Calculated properties

Pt3Au (Pm-3m) was studied in DFT-PBEsol (remark: without LO-TO splitting), where its highest Γ-point phonon frequency equals 193 cm^-1.
Within DFT-PBEsol, Hf2O8TiZr (Cmmm) (remark: without LO-TO splitting) is found to have a highest Γ-point phonon frequency of 792 cm^-1.
Ga4NPSb2 (R3m) was studied in PET-OMat-S (machine-learned potential) (remark: without LO-TO splitting), where its highest Γ-point phonon frequency equals 559 cm^-1.
Within GFN1-xTB (tight binding), PbSi7 (Amm2) (remark: without LO-TO splitting) is found to have a highest Γ-point phonon frequency of 441 cm^-1.